Formula, Symmetry, System, Functional, Remark, Surface energy [J/m2]
Zr-Ni-Ga compound Zr6NiGa2, "P-62m, no. 189", (21-30) surface, DFT (r2SCAN), -, 1.8
GeSi7, P-43m, (100) surface, DFT (r2SCAN), may be polar, 1.4
Sc3AuN (scandium gold nitride), "Imma, no. 74", (001) surface, DFT (r2SCAN), -, 1.7
Li4MgHg, P-3m1, (10-11) surface, DFT (r2SCAN), -, 0.6
L12 Cu3Ag, "Pm-3m, no. 221", (100) surface, DFT (r2SCAN), -, 1.4
Ni2PtSi4, R-3m, "(10-17) surface, no spin", DFT (r2SCAN), -, 1.6
Sc-Ni-Zn compound ScNiZn, "Pnma, no. 62", "(100) surface, spin-unpolarized", DFT (r2SCAN), -, 1.7
C40 CrSi2, P6222, "(10-11) surface, no spin", DFT (r2SCAN), may be polar, 2.3
CsC2N5, C2/c, (10-3) surface, DFT (r2SCAN), -, 0.1
Hf-Rh compound Hf3Rh4, "R-3, no. 148", (11-20) surface, DFT (r2SCAN), -, 2.1
W-Cr compound WCr2, "I4/mmm, no. 139", "(100) surface, spin-unpolarized", DFT (r2SCAN), -, 3.9
MoF3 (molybdenum fluoride), "R-3c, no. 167", (01-12) surface, r2SCAN+rVV10, may be polar, 1.2
Co-Ir compound Co3Ir5, "C2/c, no. 15", (110) surface, DFT (r2SCAN), -, 2.7
Na7Sr8Mn8PdH48, "P1, no. 1", (01-1) surface, DFT (r2SCAN), may be polar, 0.4
tetragonal Mo2B, I4/mcm, (112) surface, DFT (r2SCAN), -, 3.2
Mg2Rh3Si (magnesium rhodium silicide), "Cmmm, no. 65", (010) surface, DFT (r2SCAN), -, 1.6